{"compound": "TaNbRu2", "space_group": "P2/m", "system": "(100) surface, 13.5 Å film", "method": "GGA-PBEsol", "density of states within about 0.2 eV of the Fermi level [states/eV per atom]": 0.588}
{"compound": "monoclinic TiSnSe2Te2", "space_group": "Pm", "system": "isolated sheet, 2-layer", "method": "rev-vdW-DF2", "density of states within about 0.2 eV of the Fermi level [states/eV per atom]": 0.419}
{"compound": "tetragonal TiWAgCu2(1 1 0) slab", "space_group": "I4mm", "system": "3.8 Å thick film", "method": "r²SCAN", "density of states within about 0.2 eV of the Fermi level [states/eV per atom]": 1.086}
{"compound": "beta-NiAl", "method": "optB88-vdW", "density of states within about 0.2 eV of the Fermi level [states/eV per atom]": 0.414}
{"compound": "IrRh", "space_group": "Pmmm", "method": "MS2", "density of states within about 0.2 eV of the Fermi level [states/eV per atom]": 1.079}
{"compound": "cubic VNiSi(1 1 0) slab", "space_group": "F-43m", "system": "5.7 Å thick film", "method": "GGA-PBEsol", "remark": "doubtful", "density of states within about 0.2 eV of the Fermi level [states/eV per atom]": 0.567, "spin polarisation near the Fermi level [%]": -10.35}
{"compound": "hexagonal VMoN2(11-20) slab", "space_group": "P-6m2", "system": "5.6 Å thick film", "method": "GGA-PBE", "density of states within about 0.2 eV of the Fermi level [states/eV per atom]": 0.723}
{"compound": "tetragonal YRh2Si2(1 0 0) slab", "space_group": "I4/mmm", "system": "8.0 Å thick film", "method": "r²SCAN", "remark": "doubtful", "density of states within about 0.2 eV of the Fermi level [states/eV per atom]": 0.543}
{"compound": "orthorhombic Pt2GeSi(0 1 0) slab", "space_group": "Pmn2_1", "system": "11.6 Å thick film", "method": "AM05", "density of states within about 0.2 eV of the Fermi level [states/eV per atom]": 0.291}
{"compound": "HfNb2CN2", "space_group": "P-3m1", "system": "(10-10) surface, 8.2 Å film", "method": "vdW-DF-C09", "density of states within about 0.2 eV of the Fermi level [states/eV per atom]": 0.401}
{"compound": "tetragonal ThCu2Ge2(1 0 0) slab", "space_group": "I4/mmm", "system": "8.3 Å thick film", "method": "GGA-PBEsol", "density of states within about 0.2 eV of the Fermi level [states/eV per atom]": 0.504}
{"compound": "In", "system": "slab cut parallel to the (110) plane, ≈15-Å-thick layer", "method": "r²SCAN", "density of states within about 0.2 eV of the Fermi level [states/eV per atom]": 0.388}
{"compound": "AlB2", "system": "slab cut parallel to the (11-20) plane, approximately 8 Å thick, with W on the outermost Al sites", "method": "GGA-PBEsol", "density of states within about 0.2 eV of the Fermi level [states/eV per atom]": 0.237}
{"compound": "NaFeAs", "space_group": "P4/nmm", "system": "(100) surface, 9.8 Å film", "method": "GGA-PBEsol", "remark": "doubtful", "density of states within about 0.2 eV of the Fermi level [states/eV per atom]": 0.936}
{"compound": "hexagonal diamond Sn", "space_group": "P6_3/mmc", "method": "r²SCAN", "remark": "doubtful", "density of states within about 0.2 eV of the Fermi level [states/eV per atom]": 0.022}
{"compound": "MoSi2-type Zr2Pd", "space_group": "I4/mmm", "system": "(100) surface, 8.3 Å film", "method": "DFT-LDA", "density of states within about 0.2 eV of the Fermi level [states/eV per atom]": 1.081}
{"compound": "rhombohedral PbSi3C3Sn", "space_group": "R3m", "system": "isolated sheet, 1L", "method": "r2SCAN+rVV10", "density of states within about 0.2 eV of the Fermi level [states/eV per atom]": 0.211}
{"compound": "2H-TaS2", "system": "isolated sheet, 1L", "method": "GGA-PBE", "density of states within about 0.2 eV of the Fermi level [states/eV per atom]": 0.754}
{"compound": "tetragonal SnCuO2", "space_group": "P4mm", "method": "PBE+U+D3", "density of states within about 0.2 eV of the Fermi level [states/eV per atom]": 0.388, "mean Fermi velocity [10⁵ m/s]": 3.550}
{"compound": "hexagonal CuBi", "space_group": "P6_3/mmc", "method": "GGA-PBE", "density of states within about 0.2 eV of the Fermi level [states/eV per atom]": 0.399, "mean Fermi velocity [10⁵ m/s]": 8.901}
{"compound": "orthorhombic HgLiTe(1 0 0) slab", "space_group": "Pnma", "system": "15.7 Å thick film", "method": "GGA-PBEsol", "remark": "doubtful: the cells may differ in a second way, such as a distortion that only some of them made, so their differences needn't come from the stated change", "density of states within about 0.2 eV of the Fermi level [states/eV per atom]": 0.245}
{"compound": "orthorhombic ZrTiSi2", "space_group": "Pmn2_1", "method": "GGA-PBE", "density of states within about 0.2 eV of the Fermi level [states/eV per atom]": 0.300}
{"compound": "LiFeP", "space_group": "P4/nmm", "system": "(100) surface, 7.4 Å film", "method": "GGA-PBEsol", "remark": "doubtful", "density of states within about 0.2 eV of the Fermi level [states/eV per atom]": 0.830}
{"compound": "rhombohedral InGaP2(11-20) slab", "space_group": "R-3m", "system": "7.5 Å thick film", "method": "GGA-PBEsol", "density of states within about 0.2 eV of the Fermi level [states/eV per atom]": 0.333}